Simulation summary

compound  space group  method  E_f [eV/atom]
Nb3NiZn  I4mm  PET-OMat-S (machine-learned potential)  -0.06
CaAl2PbSi  P3m1  PET-OMat-S (machine-learned potential)  -0.14